Calculated properties

TASK predicts that a Ge dangling bond back-bonded to three O atoms near the GeO2/Ge(110) interface (2.0 Å into the a-GeO2 from interface 2) (remark: one site in one model; shallow levels aren't counted) has a stable charge with the Fermi level at the VBM of Ge of 0.00 e and a stable charge with the Fermi level at the CBM of Ge of -1 e.